Calculated properties

[r2SCAN+rVV10 shifted to the HSE06 gap] In2PaBr6 in P21/c: refractive index in the long-wavelength limit = 1.97, electronic dielectric constant = 3.88, 589 nm refractive index = 2.02, optical birefringence (λ → ∞) = 0.005, Δn at 589 nm = 0.006, Vd = 26